Simulation summary

Task: estimate the HSE06 on r2SCAN geometries result for an O atom (bonded to 1 Ga and 3 Zn; 3.00 Å from the defect) at an O vacancy (charge 0; the missing O was bonded to 1 In, 1 Ga and 1 Zn; nearest metals Ga at 1.5 Å, Zn at 1.7 Å, In at 2.1 Å, Ga at 2.8 Å and Ga at 3.3 Å) in underdense amorphous InGaZnO₄ of density 5.53 g/cm³ (remark: such values missed their lab check; a learned potential made the glass).
Answer: ¹⁷O QCC (C_Q) -2.31 MHz